DFT results

tetragonal CHN, at 3 gigapascals / MGGAC (remark: doubtful) / direction-averaged hole mass mh (harmonic mean): 2.167 mₑ
orthorhombic MgCa4Te4S (space group Immm) / DFT (LDA) / direction-averaged hole mass mh (harmonic mean): 0.597 mₑ
trigonal Yb2O2Se (space group P-3m1), at 3 gigapascals / r²SCAN-L (remark: 4f levels left out) / direction-averaged hole mass mh (harmonic mean): 0.644 mₑ
rhombohedral YOBr (space group R-3m), fixed YOCl cell / rev-vdW-DF2 (remark: doubtful) / direction-averaged hole mass mh (harmonic mean): 1.041 mₑ
triclinic C24H16F4I2N2 (space group P-1), +2.4% strain applied along the [010] axis / r²SCAN+D3(BJ) / direction-averaged hole mass mh (harmonic mean): 2.816 mₑ
monoclinic C6H3Cl3 (space group C2/c), under biaxial strain of -1.6% in the (001) plane / rVV10 / direction-averaged hole mass mh (harmonic mean): 1.769 mₑ / total energy per atom referenced to zero strain: 0.619 meV atom⁻¹ / average in-plane stress (tensile positive): -0.455 GPa
trigonal WAlInO6 (space group P-31c), under biaxial strain of -2.4% in the (11-20) plane / DFT (r2SCAN) (remark: doubtful) / direction-averaged hole mass mh (harmonic mean): 1.631 mₑ
hexagonal Ba3As2Bi (space group P-62m) / DFT (r2SCAN) / direction-averaged hole mass mh (harmonic mean): 0.684 mₑ / Voigt–Reuss–Hill shear modulus: 15.18 GPa / Young's modulus (Voigt–Reuss–Hill average): 39.40 GPa / C11: 53.54 GPa / C12: 27.98 GPa
tetragonal Cu2SrSiS4 (space group I-42m) / DFT (PBEsol) / direction-averaged hole mass mh (harmonic mean): 0.674 mₑ / median optical excitation energy: 5.346 eV
monoclinic C8H12 (space group C2/c), at 2 gigapascals / GLLB-SC (remark: doubtful) / direction-averaged hole mass mh (harmonic mean): 4.544 mₑ
cubic CsH (space group Pm-3m) / DFT (PBEsol) / direction-averaged hole mass mh (harmonic mean): 0.381 mₑ
post-aragonite SrCO3 (space group Pmmn) / mTASK (remark: doubtful) / direction-averaged hole mass mh (harmonic mean): 1.802 mₑ